Simulation summary

[HSE06 on r2SCAN geometries] amorphous Ga-Zn mixed oxide with a molar Ga-to-Zn ratio of 1:2, O atom (neighbours Zn at 1.88 Å (which has 4 O), Zn at 1.89 Å (3 O), Zn at 1.91 Å (4 O); 3.21 Å from the defect) at an O vacancy (charge 0; the missing O was bonded to 1 Ga and 3 Zn; nearest metals Zn at 1.6 Å, Zn at 1.7 Å, Ga at 1.8 Å, Zn at 2.3 Å and Zn at 3.5 Å) (remark: such values missed their lab check; a learned potential made the glass): quadrupole coupling C_Q of ¹⁷O = 4.75 MHz, field-gradient asymmetry η = 0.35
[LAK on r2SCAN geometries] amorphous Ga-Zn oxide (Ga:Zn = 5:1), O atom (bonded to 3 Ga; 3.42 Å from the defect) at an O vacancy holding one H (charge -1; as H on metal; the missing O was bonded to 3 Ga and 1 Zn; nearest metals Ga at 1.6 Å, Ga at 1.7 Å, Ga at 2.3 Å, Zn at 2.6 Å and Ga at 3.4 Å) (remark: such values missed their lab check; a learned potential made the glass; metals trap two of the electrons): quadrupole coupling C_Q of ¹⁷O = 4.74 MHz